Simulation summary

Q: What does r2SCAN give for Ba2Au2Zn15 (R-3m, no. 166)?
A: The free-carrier plasma frequency is 4.19 eV, the v_F,rms is 5.55 ×10⁵ m/s, the ρ_0λ product is 16.9 ×10⁻¹⁶ Ω m², the smallest intraband plasma frequency is 3.82 eV, the max. plasma freq. is 4.84 eV and the ρλ product along the best axis is 13.0 ×10⁻¹⁶ Ω m².

Task: estimate the r2SCAN result for Zr4RhIr (I422, no. 97).
Answer: reflectance trough wavelength 690 nm and reflectance R(λ_dip) 53 %